Calculated properties

Crystal, Space group, Case, Theory, Remark, Result
"hydroxylated α-Al2O3(0001), with 15.3 bridging OH per nm²", -, "band of the bend of OH bonded to two Al and Mo (one mode per cell) at the reacting site before the step O-H* + (O)2MoF4* → (O)3MoF3* + HF (earlier: MoF6 binds at O-H and loses F as HF, then the grafted group loses F as HF to another O-H), 1.4 nm² cell", PBEsol, "such values missed their lab check in r2SCAN+rVV10; less sure, as it couples to atoms that were held", harmonic wavenumber 666 cm-1
2H-MoS₂, P6₃/mmc, "pair made of a molybdenum vacancy defect and hydrogen in an interstitial position, 2H polytype, at the measured lattice, charge -3, Cs symmetry, local vibrational mode: the 3rd highest of 3, a bend or wag of H across its bond to S", HSE06, the structure may be metastable in r2SCAN, harmonic wavenumber 687 cm-1
α-cristobalite SiO2(101) with 4.9 single silanols per nm², -, "band of the Si-O stretch of OH bonded to Si (mixed with the motion of the slab's own bonds; the higher in wavenumber of 2 such; 3 modes per cell) at the reacting site after the step O-MoCl4* + BEt3 → O-MoEtCl3* + BEt2Cl (earlier: MoCl5 binds at O-H and loses Cl as HCl), 1.6 nm² cell", PBEsol, such values missed their lab check in r2SCAN+rVV10; the product may have lower forms, harmonic wavenumber (intensity-weighted mean) 949 cm-1
CuAu-I ordered InGaAs2, P-4m2, "C on As's site next to Te on As's site, In and Ga in alternate (001) planes (the real alloy is mostly random), charge 0, Cs symmetry, local vibrational mode: the 2nd highest of 3, mainly a stretch of Ga-C", RPBE at r2SCAN's lattice, -, "harmonic wavenumber (64-site cell, one k-point) 545 cm-1"
Mo(110) with no preadsorbed species, -, "band of the antisymmetric W-C stretch of C bonded to O and W (one mode per cell) at the reacting site after the step W(CO)6 → W(CO)5* + CO*, cell covering 1.1 square nanometres", PBEsol, such values missed their lab check in r2SCAN+rVV10; the product may have lower forms, harmonic wavenumber 417 cm-1
"hydroxylated monoclinic HfO2(-111), with 2.3 terminal OH and 2.3 bridging OH per nm²", -, "band of the bend of OH bonded to Hf (one mode per cell) at the reacting site before the step O-H* + RuCp2 → O-Ru(C5H5)* + CpH, 1.3 nm² cell", rev-vdW-DF2, such values missed their lab check in r2SCAN+rVV10, harmonic wavenumber 683 cm-1
cubic Y2O3, Ia-3, "Al on Y's site next to a vacancy of O, charge -2, C1 symmetry, local vibrational mode: the highest of 2, mainly a stretch of O-Al", HSE06 at r2SCAN's lattice, "its lab check passed, but had no case like this; may lie within the host's longitudinal optical band", harmonic wavenumber 647 cm-1
"H-saturated Si(100)-2×1 (two H per dimer, one on each Si)", -, "band of the Si-H stretch of SiH bonded to three Si (the 2nd highest in wavenumber of 3 such; 2 modes per cell) at the reacting site after the step Si-H* + Ir(acac)3 → Si-Ir(acac)2* + Hacac, cell covering 1.2 square nanometres", PBEsol, the product may have lower forms, harmonic wavenumber (intensity-weighted mean) 2128 cm-1
wurtzite AlN, P63mc, "interstitial N next to interstitial N, charge +2, Cs symmetry, local vibrational mode: the highest of 4, shared by the defect's N and N", RPBE at r2SCAN's lattice, -, harmonic wavenumber 1400 cm-1
"Si0.5Ge0.5(100), with OH on each dimer's Si and H on its Ge, on alternate sides of the row", -, "gain peak (mostly the antisymmetric N-C stretch of CH3 bonded to N) in the infrared difference spectrum (after less before, reacting groups only, field normal to the surface, 20 cm-1 line width) of the step O-H* + Hf(NMe2)4 → O-Hf(NMe2)3* + HNMe2, 1.2 nm² cell", r2SCAN+rVV10, one random arrangement of the alloy; the product may have lower forms, harmonic wavenumber 1182 cm-1
wurtzite GaN, P6₃mc, "pair made of a sulfur atom occupying a nitrogen lattice site and fluorine in an interstitial position, charge 0, Cs symmetry, local vibrational mode: the 4th highest of 7, in a phonon gap", r2SCAN, "its lab check passed, but had no case like this", harmonic wavenumber 403 cm-1
3C-SiC, F-43m, "C on Si's site next to interstitial H, 3C polytype, charge 0, C3v symmetry, local vibrational mode: the 2nd highest of 5, a bend or wag of H across its bond to C, 2-fold degenerate", RPBE at r2SCAN's lattice, may lie within the host's longitudinal optical band, harmonic wavenumber 979 cm-1
C, Fd-3m, "pair made of substitutional tin and interstitial carbon, charge -1, Cs symmetry, local vibrational mode: the 3rd highest of 5 found about its light atoms, mostly of atoms other than the defect's C", r2SCAN, "the defect has a further local mode, which wasn't calculated", harmonic wavenumber 1511 cm-1
Ru(0001) with no preadsorbed species, -, "band of the antisymmetric stretch of H bonded to Ru and Si (mixed with the symmetric stretch of H bonded to Ru and Si; 2 modes per cell) at the reacting site after the step SiH3(NiPr2) → SiH3* + NiPr2*, cell covering 1.0 square nanometres", rev-vdW-DF2, such values missed their lab check in r2SCAN+rVV10; the product may have lower forms, harmonic wavenumber (intensity-weighted mean) 879 cm-1
(0001)-oriented β-Si₃N₄ with 6.0 NH₂ and 6.0 NH surface species per nm², -, "band of the antisymmetric Mo-Cl stretch of Cl bonded to Mo (one mode per cell) at the reacting site after the step N-MoCl4* + NH3 → N-MoCl3(NH2)* + HCl (earlier: MoCl5 binds at N-H and loses Cl as HCl; one surface proton had also moved), cell covering 1.5 square nanometres", PBEsol, "such values missed their lab check in r2SCAN+rVV10; the product may have lower forms; less sure, as it couples to atoms that were held", harmonic wavenumber 323 cm-1
bare Ir(111), -, "band of the bend of CH bonded to two C and Ir (the 3rd highest in wavenumber of 6 such; one mode per cell) at the reacting site after the step Pt(MeCp)Me3 → Pt(MeCp)Me2* + Me*, 1.0 nm² cell", rev-vdW-DF2, "such values missed their lab check in r2SCAN+rVV10; other bonds also changed, which the equation doesn't show; the product may have lower forms", harmonic wavenumber 1143 cm-1
amorphous InGaZnO₄ surface with 6.9 OH groups per nm², -, "band of the Si-O stretch of O bonded to Ga and Si (mixed with the scissor of SiH2 bonded to two O; one mode per cell) at the reacting site after the step O-SiH3* + H2O → O-SiH2(OH)* + H2 (earlier: SiH3(NiPr2) binds at O-H and loses NiPr2 as HNiPr2), cell covering 1.2 square nanometres", PBEsol, "such values missed their lab check in r2SCAN+rVV10; one small patch, and a learned potential made the glass; the product may have lower forms", harmonic wavenumber 965 cm-1
zinc-blende GaP, F-43m, "oxygen atom occupying a phosphorus lattice site, charge -1, Cs symmetry, local vibrational mode: the only one", HSE06 at r2SCAN's lattice, -, "harmonic wavenumber (64-site cell, one k-point) 545 cm-1"
unpassivated Ge(100) reconstructed into asymmetric dimers with p(2×2) periodicity, -, "band of the rock of CH3 bonded to N (the 3rd highest in wavenumber of 4 such; one mode per cell) at the reacting site after the step SiMe3(NMe2) → SiMe3* + NMe2*, cell covering 1.3 square nanometres", PBEsol, the product may have lower forms, harmonic wavenumber 1055 cm-1
zinc-blende CdTe, F-43m, "pair made of a chlorine atom occupying a tellurium lattice site and an indium atom occupying a cadmium lattice site, charge 0, C3v symmetry, local vibrational mode: the only one, 2-fold degenerate", RPBE at r2SCAN's lattice, may lie within the host's longitudinal optical band, "harmonic wavenumber (64-site cell, one k-point) 160 cm-1"
wurtzite ZnO, P6₃mc, "pair made of a silver atom occupying a zinc lattice site and lithium in an interstitial position, charge +1, Cs symmetry, local vibrational mode: the 3rd highest of 5, in a phonon gap", RPBE at r2SCAN's lattice, "its lab check passed, but had no case like this", harmonic wavenumber 365 cm-1
2H-WSe2, P63/mmc, "N on Se's site, 2H polytype, at the measured lattice, charge -1, C3v symmetry, local vibrational mode: the highest of 3, 2-fold degenerate", HSE06, -, harmonic wavenumber 578 cm-1